DFT results

r²SCAN+rVV10 predicts that TlGdMnS3 (space group Cmcm, no. 63) has a field gradient Vzz (Mn) of -4.28 ×10²¹ V/m², a field gradient's asymmetry (Mn) of 0.35, a quadrupole coupling size (Mn) of 34.1 MHz and a highest NQR line (Mn) of 10.0 MHz. DFT-r2SCAN predicts that Pd2Zn2In (space group P4/mbm, no. 127) has a field gradient Vzz (Pd) of -5.90 ×10²¹ V/m², a field gradient's asymmetry (Pd) of 0.36, a quadrupole coupling size (Pd) of 94.1 MHz, a highest NQR line (Pd) of 27.5 MHz, a field gradient Vzz (Zn) of -3.29 ×10²¹ V/m² and a field gradient's asymmetry (Zn) of 0.16.